LiCu3Mn5O12 (I212121) was studied in r²SCAN+U, where its energy of the lowest non-ferromagnetic order relative to the ferromagnetic state equals 16 meV per magnetic atom.
Within DFT-r2SCAN, AgRuTaO5 (P21/c) is found to have a heat of formation of -1.78 eV/atom.